Simulation summary

formula & space group & system & theory & remark & result \\
\hline
orthorhombic scandium germanide ScGe$_2$ & Cmcm & (100) surface plane, 5.8 Å slab & BEEF-vdW & doubtful: it includes the strain energy of another functional's geometry & surface formation energy 1.4 J m-2 \\
Y4BSeS2 & Cmmm & - & PET-OMat-S (machine-learned potential) & - & transverse elastic wave velocity in the polycrystal 3.380 km s⁻¹; Debye temperature (elastic) 400.0 K \\
monoclinic ordered PtSe$_{1.5}$Te$_{0.5}$ & P2/m & Br replacing Te ($\mathrm{Br_{Te}}$), site fraction 1/4 & HSE06 hybrid DFT & doubtful: it includes the strain energy of another functional's geometry & energy of substitution 0.8 eV \\
AlN & F-43m & Ag substituting for Al, 1 in 27 & vdW-DF-cx & doubtful: it includes the strain energy of another functional's geometry & energy of substitution 7.6 eV \\
La2Sb & P4/nmm & (001) surface, 9.0 Å film & r2SCAN meta-GGA & - & mean NN distance 3.341 angstrom; extent of the slab's atomic coordinates along the surface normal 6.247 angstrom; minimum interatomic distance 3.312 angstrom \\
CdCl2-type CoCl$_2$ & - & - & r2SCAN meta-GGA & - & net spin moment 1.0 μ_B/atom \\
trigonal Ag-Cu compound Ag$_5$Cu$_4$ & P31m & (10$\bar{1}$0) surface plane, 8.3 Å slab & r2SCAN+D3(BJ) & - & electron work function 4.2 eV \\
rhombohedral Pt-Ag compound PtAg & R$\bar{3}$m & (10$\bar{1}$1) surface plane, 4.8 Å slab & HSEsol & - & calculated electronic band gap 0.0 eV \\
rhombohedral cadmium mercury oxide Cd$_2$HgO$_3$ & R$\bar{3}$m & - & r2SCAN+rVV10 & - & E$_f$ -1.0 eV atom⁻¹ \\
rhombohedral CaGa$_2$B$_2$O$_7$ & R$\bar{3}$c & - & MACE-MPA-0 (machine-learned potential) & - & E$_f$ -2.5 eV atom⁻¹ \\
monoclinic lithium niobium oxide LiNb$_3$O$_8$ & Cm & Mg replacing Li ($\mathrm{Mg_{Li}}$), site fraction 1/4 & r2SCAN meta-GGA & - & energy of substitution -1.1 eV \\
tetragonal Cu-Sn compound Cu$_2$Sn & P4/nmm & Cd replacing Sn ($\mathrm{Cd_{Sn}}$), site fraction 1/8 & PET-OMAD-S (machine-learned potential) & - & energy of substitution 0.4 eV \\
Pd6NiAl2 & Fmmm & (010) surface, 10.3 Å film & r2SCAN meta-GGA & - & mean NN distance 2.525 angstrom; extent of the slab's atomic coordinates along the surface normal 8.465 angstrom; minimum interatomic distance 2.494 angstrom \\
rhombohedral palladium tin selenide PdSnSe$_2$ & R$\bar{3}$m & (11$\bar{2}$0) surface plane, 3.9 Å slab & HSE06 hybrid DFT & doubtful: it includes the strain energy of another functional's geometry & surface formation energy 0.2 J m-2 \\
chalcopyrite CdSiAs2 & I-42d & Pd substituting for Si, 1 in 8 & r2SCAN meta-GGA & - & length of lattice vector a 5.931 angstrom; unit-cell parameter c 10.95 angstrom; average bond length at the dopant site (4 nearest neighbors) 2.414 angstrom; ΔV$_{atom}$/V$_{atom}$ 0.562 % \\
orthorhombic Ir-Ni-Zn compound IrNi$_5$Zn$_6$ & Cmmm & - & PET-OMat-S (machine-learned potential) & without LO-TO splitting & top zone-centre optical mode 262 cm⁻¹ \\
hexagonal Y-Pd-Al compound Y$_3$PdAl$_5$ & P$\bar{6}$2m & - & r2SCAN+SOC & - & electronic density of states near the Fermi level (within about 0.2 eV) 0.290 states/eV per atom \\
rhombohedral Al$_4$B$_3$P$_3$As$_4$ & R3m & neutral As-site vacancy ($\mathrm{V_{As}}$) (site 3 of 4), cell size N$_{atoms}$ = 56 & DFT (PBEsol) & doubtful: the moment doesn't fit the electron count, so bands are partly filled on this k-mesh & calculated gap between the highest occupied and lowest unoccupied levels 0.000 eV \\
cubic Mo-Ir compound Mo$_3$Ir & Pm$\bar{3}$n & Bi replacing Mo ($\mathrm{Bi_{Mo}}$), site fraction 1/24 & r2SCAN+SOC & doubtful: it includes the strain energy of another functional's geometry & energy of substitution 2.9 eV \\
VMoN & P4/nmm & (100) surface, 5.8 Å film & PET-OMat-S (machine-learned potential) & - & surface formation energy 2.2 J m-2 \\
CdSnBi2 & I-42d & neutral Sn vacancy, 32-atom cell & SOGGA & - & electronic density of states near the Fermi level (within about 0.4 eV) 0.466 states/eV per atom \\
rhombohedral lithium lanthanum iron oxide LiLa$_2$FeO$_6$ & R$\bar{3}$ & Ge replacing Fe ($\mathrm{Ge_{Fe}}$), site fraction 1/4 & HSE06 hybrid DFT & not the ground state & calculated maximum gap around the Fermi energy 2.513 eV; calculated gap between the highest occupied and lowest unoccupied levels 0.000 eV; total spin moment m$_s$ of the cell 10 μB; maximum local spin moment 2.681 μB \\
tetragonal La-Zn-In compound La$_2$ZnIn & P4/mmm & (110) surface plane, 13.3 Å slab & rev-vdW-DF2 & - & electron work function 3.3 eV \\
tetragonal YRhPO & P4/nmm & - & r2SCAN meta-GGA & - & V/N 16 Å3/atom \\